Ni5Cu in P-6m2 was studied in PBEsol, where its formation energy per atom equals 0.03 eV per atom.